{"formula": "YTaN2", "sg": "Pnma", "case": "dilute F solute", "xc": "r2SCAN", "heat of solution of F on N's site [eV]": -2.86, "heat of solution of F on N's site at saturation [eV]": 2.59, "change of volume by one atom of F on N's site [Å³]": 0.7}